Task: estimate the DFT-PBEsol result for the (100) face of tetragonal Sr₂Cu₂ZnO₂Se₂ in I4/mmm (4.0 Å thick layer).
Answer: surface energy σ 0.8 J m⁻²

Task: estimate the DFT-PBEsol result for the (112̄0) face of rhombohedral Mg₂Zn₃S₄Te in R3m (5.9 Å thick layer).
Answer: surface energy σ 0.4 J m⁻²

Q: What does hybrid DFT (HSE06) give for the (110) face of hollandite-type MnO₂ (6.9 Å thick layer) (remark: not the ground state)?
A: The surface energy σ is 0.9 J m⁻².

Q: What does DFT (r2SCAN) give for the (100) face of orthorhombic RbAgH₂Br₄ in I222 (9.2 Å thick layer)?
A: The surface energy σ is 0.2 J m⁻².